First-principles data

Bi2 Se3 (P2$_{1}$/m, No. 11), (100) facet, 14.4 Å thick | HSEsol | calculated electronic band gap 1.54 eV; vs observed: bulk Bi2 Se3 (tetradymite, R-3m): band gap = 0.27 eV (298 K)
Ir3 Ni1 Zr2 (R-3m, No. 166) | r²SCAN | formation energy -0.75 eV atom⁻¹